* Cs₃Nd(PO₄)₂(0 0 1) surface (space group P2₁/m): DFT-r2SCAN surface energy γ 0.36 J m⁻²
* Li₅NbO₅ (space group P1̄): DFT-HSE06 total magnetic moment per atom 0.00 μB per atom
* Hf₂Zr₂O(0 0 1) surface (space group P4/mmm): DFT-r2SCAN surface energy γ 1.71 J m⁻²
* Ba₂ZnSi₂O₇ (space group C2/c): phonons at Γ and the response to a field (r²SCAN) ε_static as supplied to AMSET 9.0, effective polar phonon energy 46 meV